Calculated properties

Crystal & Space group & System & Theory & Remark & Result \\
\hline
Ca2Ga3Ru & R-3m, No. 166 & - & PBEsol & - & formation enthalpy -0.44 eV per atom \\
CaHfNa2Te4 & P2/m, No. 10 & under 6 GPa pressure & r2SCAN & - & lowest zone-center optical phonon frequency (negative if imaginary) 51.76 cm^-1 \\
Ag4InSb4Sn3 & Pm, No. 6 & - & PET-OMAD-S (machine-learned potential) & - & bulk modulus B_0 69 GPa \\
Pb4Cd2Se5Te & P-3m1 & +0.75% biaxial strain in the (0001) plane & r2SCAN & - & cell volume per atom 28.3 Å³ per atom \\
BaCaFP & P4/nmm, No. 129 & - & r²SCAN+SOC & - & calculated bandgap energy 1.89 eV \\
GaAl3P2Sb2 & R3m & - & HSE06 & - & calculated direct gap E_g,dir 0.547 eV; harmonic mean of the directional hole effective masses 0.253 m₀ \\
Mg2O6SrTe & R-3, No. 148 & under 5 GPa pressure & r2SCAN & - & change in cell volume -3.432 % \\
Cu3Ti & Pm-3m, No. 221 & - & HSE12s & doubtful & elastic stiffness c11 102.6 GPa; elastic stiffness c12 148.6 GPa; elastic stiffness c44 -50.88 GPa \\